Computed values

NaLaMoO5 in P4/nmm | PET-MAD-S 1.6 (machine-learned potential) (remark: without LO-TO splitting) | highest optical phonon frequency at Γ: 872 cm-1
Cr1 Ni1 Se2 in P3̄m1, under 2.5 GPa pressure | DFT (PBEsol) | density of states N(E) averaged over approximately EF ± 0.2 eV: 0.613 states/eV per atom | mean magnitude of the group velocity on the Fermi surface: 3.355 10⁵ m/s | spin polarization around the Fermi energy: 53.26 % | maximum local spin moment: 2.518 Bohr magnetons
As1 Br1 Mg2 in R3m, in the Mg₂AsCl lattice | HSE06 hybrid DFT | calculated bandgap energy: 0.88 eV
ordered Ga₀.₅Al₀.₅Sb in P3m1, under biaxial strain of -4.5% in the (112̄0) plane | PBE0 | calculated bandgap energy: 0.90 eV
O3 Ti1 Y1 in P6₃/mmc, in the YScO₃ lattice | DFT (PBE) | magnetic moment: 0.05 Bohr magnetons per atom; vs experiment: unstrained O3 Ti1 Y1 (phase not stated): saturation moment per atom = 0.168 μB (4.2 K, b and c are easy axes, magnetization)
ordered SrHf₀.₅Zr₀.₅O₃ in I4/m | CHGNet 0.3.0 (machine-learned potential) | mean atomic volume: 14.1 Å³/atom
ordered Cs₀.₅Rb₀.₅Cl in P4/mmm | PBE+D3(BJ) | C33: 40.02 GPa | C44: 8.29 GPa | Voigt-Reuss-Hill Poisson ratio ν_VRH: 0.252 | polycrystalline longitudinal sound velocity: 3.013 km s⁻¹ | vt (polycrystal): 1.736 km s⁻¹ | Debye temperature derived from elastic moduli: 178.2 K
As6 Co1 Ge6 Ni1 in P2₁ | DFT (PBE) | E_form: -0.10 eV atom⁻¹